DFT results

Y2Ni2Ga in Immm, no. 71
functional: PBEsol+DMFT
largest lasting magnetic moment of any d shell in the paramagnetic regime: 0.049 μ_B
max. instantaneous d moment: 1.011 μ_B
quasiparticle mass renormalization: 1.157